Calculated properties

orthorhombic PtLi₂S₂ in Cmc2₁, no. 36 was studied in GW (G0W0@HSE06), where its calculated band gap equals 2.5 eV.
Within r²SCAN, trigonal BaH₂CdO₂Cl₂ in P3m1, no. 156 is found to have a lowest optical phonon at the zone centre (negative if imaginary) of 41.89 cm⁻¹.